{"compound": "H interstitial defect in a-In-Ga-Sn-Zn-O (In:Ga:Sn:Zn = 2:1:1:2 at.)", "system": "realization no. 2 of the 145-atom cell", "method": "HSE06 + transition-state theory with r²SCAN prefactors", "remark": "a learned potential made the glass; the activation energy is too high, to judge by measurements on In-Ga-Zn oxides", "activation energy of the defect's diffusivity (charge +1, 100 to 400 °C) [eV]": 1.28, "log10 of the diffusivity's Arrhenius prefactor in cm²/s (charge +1, 100 to 400 °C)": -1.2}
{"compound": "interstitial H in amorphous In-Hf oxide (In:Hf = 5:1)", "system": "155-atom sample no. 1", "method": "HSE06 + transition-state theory with r²SCAN prefactors", "remark": "a learned potential made the glass; the activation energy is too high, to judge by measurements on In-Ga-Zn oxides", "activation energy of the defect's diffusivity (charge +1, 100 to 400 °C) [eV]": 1.27, "log10 of the diffusivity's Arrhenius prefactor in cm²/s (charge +1, 100 to 400 °C)": -1.3}
{"compound": "hydrogen interstitial (H_i) in amorphous In-Sn oxide with In:Sn = 5:1", "system": "realization no. 2 of the 155-atom cell", "method": "DD-PBE0 + transition-state theory with r²SCAN prefactors", "remark": "a learned potential made the glass; the activation energy is too high, to judge by measurements on In-Ga-Zn oxides", "activation energy of the defect's diffusivity (charge +1, 100 to 400 °C) [eV]": 1.37, "log10 of the diffusivity's Arrhenius prefactor in cm²/s (charge +1, 100 to 400 °C)": -2.2}
{"compound": "O-site vacancy in 1:3 In:Zn amorphous oxide (cation atomic ratio)", "system": "realization no. 1 of the 153-atom cell", "method": "DD-PBE0 + transition-state theory with r²SCAN prefactors", "remark": "a learned potential made the glass; not checked against measurements; corrected for the glass's own relaxation", "activation energy of the defect's diffusivity (charge +2, 100 to 400 °C) [eV]": 1.46, "log10 of the diffusivity's Arrhenius prefactor in cm²/s (charge +2, 100 to 400 °C)": -1.3}
{"compound": "H_i in a-In-Hf-Zn-O (In:Hf:Zn = 3:1:2)", "system": "realization no. 1 of the 145-atom cell", "method": "DD-PBE0 + transition-state theory with r²SCAN prefactors", "remark": "a learned potential made the glass; the activation energy is too high, to judge by measurements on In-Ga-Zn oxides", "activation energy of the defect's diffusivity (charge +1, 100 to 400 °C) [eV]": 1.12, "log10 of the diffusivity's Arrhenius prefactor in cm²/s (charge +1, 100 to 400 °C)": -1.9}
{"compound": "hydrogen interstitial (H_i) in amorphous In-W oxide with In:W = 5:1", "system": "sample mean", "method": "r²SCAN + transition-state theory", "remark": "a learned potential made the glass; the activation energy is too high, to judge by measurements on In-Ga-Zn oxides", "activation energy of the defect's diffusivity (charge +1, 100 to 400 °C) [eV]": 1.26}
{"compound": "interstitial H in amorphous In-Ga-Zn oxide (In:Ga:Zn = 1:2:1)", "system": "171-atom sample no. 8", "method": "DD-PBE0 + transition-state theory with r²SCAN prefactors", "remark": "a learned potential made the glass; the activation energy is too high, to judge by measurements", "activation energy of the defect's diffusivity (charge +1, 100 to 400 °C) [eV]": 1.44, "log10 of the diffusivity's Arrhenius prefactor in cm²/s (charge +1, 100 to 400 °C)": -1.3}
{"compound": "hydrogen interstitial (H_i) in amorphous In-Sn oxide with In:Sn = 9:1", "system": "sample mean", "method": "HSE06 (relaxed in HSE06) + transition-state theory with r²SCAN prefactors", "remark": "a learned potential made the glass; the activation energy is too high, to judge by measurements on In-Ga-Zn oxides", "activation energy of the defect's diffusivity (charge +1, 100 to 400 °C) [eV]": 1.17}